[r²SCAN] La3Nb3O11 in Pnnn: net magnetization = 0.00 μB/atom
[r²SCAN] ordered Sn0.75Ge0.25MoO4 in Pm: volume per atom = 17.6 A^3/atom
[r2SCAN+rVV10] ordered AlSb0.75As0.25 in Pmn2_1: E_f = -0.31 eV per atom
[r²SCAN] NbSbO5 in Cc: self-trapping energy of the electron polaron = 0.32 eV, electron polaron level depth (E_CBM − ε_pol) = 0.91 eV
[a fit to the RPA's screening (on r2SCAN's bands)] CdIn2SiN4 in Pmn21: screening parameter μ = 1.37 Å⁻¹
[HSE06] ordered Tl2Hf0.5Ti0.5O5 in P2_1/m: E_f = -1.61 eV per atom
[HSE06] Li3B13N14 in Pm: calculated direct band gap = 1.34 eV
[r²SCAN] Zr15Ge6C10 in P-3m1, (0001) face: work function φ = 5.08 eV
[r²SCAN] CaCu5-type ThCo5: current spin polarisation (positive for majority spin) = 43 %, smallest principal value of the plasma frequency tensor = 3.14 eV, largest principal plasma frequency = 3.94 eV, resistivity–mean free path product = 15.0 10⁻¹⁶ Ω m², resistivity–mean free path product along the most favorable axis = 12.1 10⁻¹⁶ Ω m², resistivity–mean free path product along the least favorable axis = 17.1 10⁻¹⁶ Ω m²
[r²SCAN] La2Pd8Si3As2 in Cmce: shear elastic modulus = 38 GPa, Young's modulus E = 104 GPa
[HSE06] Gd3O(CO3)3(OH) in P31c: E_f = -2.35 eV per atom
[r²SCAN] CdTiO3 in R3c: volumetric mass density = 6.12 g/cm^3, E_compound − E_competing phases = 30 meV atom⁻¹, cohesive energy of the solid = 5.37 eV per atom; vs expt.: CdTiO3 (perovskite, Pnma): density = 6.32 g/cm³